DFT results

* Cd$_4$As$_3$P$_5$ (space group P2, No. 3): r²SCAN As–neighbour distance averaged over the 4 closest atoms 2.531 Å, P–neighbour distance averaged over the 4 closest atoms 2.454 Å
* Ga$_2$AsPSe$_6$Te$_2$ (space group P1, No. 1): GGA-PBEsol As–neighbour distance averaged over the 4 closest atoms 2.464 Å